Simulation summary

According to r2SCAN+rVV10, a neutral Ca-on-Pt antisite in Ca2PtNiN in P4/mmm (30-atom cell, from the pure elements) has a formation energy of 2.6 eV.

According to r2SCAN, a neutral Au-on-Ga antisite (site 1 of 3) in Ni4AuGa3 in P4/mmm (32-atom cell, from the pure elements) has a formation energy of 1.0 eV.

According to r2SCAN, a neutral tungsten vacancy (V_W) in Mo2 Si8 Ti1 W1 in #123 (48-atom cell, from the pure elements) has a formation energy of 4.1 eV.

At the r2SCAN level, a neutral rhodium vacancy (V_Rh) in Mn1 Rh1 in #221 (32-atom cell, Mn-rich) (remark: doubtful: it includes the strain energy of another functional's geometry) shows a formation energy of 1.3 eV.

According to r2SCAN+SOC, a neutral silver vacancy (V_Ag) in Ag1 Al4 Cu2 in #166 (28-atom cell, from the pure elements) has a formation energy of 0.8 eV.

At the PBEsol level, a neutral zirconium vacancy (V_Zr) in In1 O1 Y2 Zr1 in #123 (30-atom cell, from the pure elements) shows a formation energy of 0.7 eV.

According to r2SCAN, a neutral tellurium vacancy (V_Te) in tellurium trioxide in #182 (48-atom cell, O-rich) (remark: doubtful) has a formation energy of 8.5 eV.

At the mBEEF level, a neutral fluorine vacancy (V_F) in F6 Sr1 Zn2 in #162 (27-atom cell, from the pure elements) (remark: doubtful: it includes the strain energy of another functional's geometry) shows a formation energy of 5.8 eV.

According to LAK, a neutral interstitial oxygen atom (O_i) in Al1 Ga2 In2 N5 in #8 (30-atom cell, from the pure elements) (remark: doubtful: it includes the strain energy of another functional's geometry) has a formation energy of 0.5 eV.

At the PBEsol level, a neutral calcium interstitial (Ca_i) in Al2 Ca1 La1 Si2 in #164 (24-atom cell, from the pure elements) shows a formation energy of 2.1 eV.

According to PET-OMAD-S (machine-learned potential), a neutral interstitial lithium atom (Li_i) in ordered Ge2.5Si2.5C in #1 (48-atom cell, from the pure elements) has a formation energy of -0.3 eV.

At the PET-OMat-S (machine-learned potential) level, a neutral indium vacancy (V_In) (site 2 of 2) in cadmium indium selenide in #121 (28-atom cell, from the pure elements) shows a formation energy of 3.5 eV.